1. tetragonal Ca5 In1 Pd2 (space group I4/mcm): r²SCAN interband ε2 (0.5 eV) 65, interband ε2 (0.75 eV) 44, interband ε2 (1 eV) 35, interband ε2 (1.25 eV) 33, interband ε2 (1.5 eV) 24, interband ε2 (2 eV) 11